[r2SCAN+rVV10] K2Ba5Mg4Mn8As12 (I4/mmm): incompressibility = 45 GPa
[DFT-r2SCAN] MnTh2N3 (Immm): shear modulus G = 111 GPa, Young's modulus = 281 GPa
[DFT-r2SCAN] ThCoNiH2 (P6_3/mmc): density = 9.95 g cm⁻³, signed distance to the hull of all other phases (positive above) = 85 meV/atom, cohesive energy per atom = 4.33 eV per atom, DOS at the Fermi level = 0.27 per eV per atom
[DFT-r2SCAN] Lu2Co2I (P6_3/mmc), face: (0 0 1): weighted surface energy of the Wulff shape = 0.62 J m-2, proportion of the equilibrium particle surface occupied by the dominant facet type = 64 %, degree of flatness of the equilibrium particle shape = 3.59, particle elongation (Gibbs–Wulff construction) = 1, particle sphericity from the Wulff construction = 0.72, area fraction of {0001} facets in the Wulff shape = 64 %
[r2SCAN+rVV10] YbSc2ZrS6 (C2/m): formation energy per atom = -2.2 eV per atom
[r2SCAN+rVV10] LiSn2O3(OH)3 (Cm): V/N = 10 Å³ per atom
[DFT-r2SCAN] TlMgI3 (Pnma), (011) facet: E_surf = 0.1 J m-2
[DFT-r2SCAN] KY2Pt6 (P-3m1): V/N = 19 Å³ per atom
[DFT-PBEsol] BaZnAl4Si2 (P4/mmm): shear modulus G = 30 GPa, Young's modulus = 76 GPa
[DFT-HSE06] InGaO3 (Pnma): theoretical minimum direct energy gap = 3.49 eV, theoretical SOC-corrected band gap = 3.44 eV; vs measured: InGaO3 (β-Ga2O3 type, C2/m): band gap 3.3 eV (approximate)
[DFT-r2SCAN] ScNiGa5 (P4/mmm): density = 6.73 g cm⁻³, signed distance to the hull of all other phases (positive above) = -7 meV/atom, cohesive energy per atom = 3.73 eV per atom, DOS at the Fermi level = 0.34 per eV per atom
[r2SCAN+rVV10] PdTiF8 (C2), (10-1) facet: semilocal ionization energy = 9.70 eV, semilocal EA = 7.95 eV
[DFT-r2SCAN] Ta2FeOsAl2 (P4/mmm), (103) facet: E_surf = 2.0 J m-2
[DFT-r2SCAN] Ni21B20 (C2/m): incompressibility = 221 GPa
[DFT-r2SCAN] orthorhombic WP: density = 12.27 g cm⁻³, signed distance to the hull of all other phases (positive above) = 34 meV/atom, cohesive energy per atom = 6.07 eV per atom, DOS at the Fermi level = 0.37 per eV per atom; vs measured: density 12.06 g/cm³ (MnP type, direct density measurement)
[DFT-r2SCAN] Mo3Co2Si3 (Cmcm): incompressibility = 242 GPa
[DFT-HSE06] RaSn2O5 (C2/c): formation energy per atom = -2.0 eV per atom
[DFT-r2SCAN] Sr2CaSbBO3 (P6_3/m): theoretical Eg = 2.6 eV
[DFT-r2SCAN] HfNi14Al (P4/mmm), (101) facet: r2SCAN molecular adsorption energy of NH3 = -1.34 eV
[DFT-r2SCAN] Ba2Mg4Ni6Cu3 (R-3m): shear modulus G = 25 GPa, Young's modulus = 58 GPa
[DFT-r2SCAN] MgCrPt4 (P4/mmm): incompressibility = 196 GPa
[DFT-r2SCAN] Cu2NiGe (P-3m1), (0001) facet: work function φ = 4.8 eV
[r2SCAN+rVV10] Bi2CoIrSe2 (P2_1): density = 11.00 g cm⁻³, signed distance to the hull of all other phases (positive above) = 66 meV/atom, cohesive energy per atom = 4.07 eV per atom, DOS at the Fermi level = 0.17 per eV per atom
[DFT-r2SCAN] BaSc6Ge2N4 (P4/mmm): net spin moment = 0.0 μ_B/atom